HISS predicts that a neutral titanium-site vacancy (V_Ti) (6-fold site) in Ti₃ZnC₂ (space group P6₃/mmc) (48-atom cell) has a near-Fermi-level density of states (DOS, window half-width ≈ 0.4 eV) of 0.336 states/eV per atom.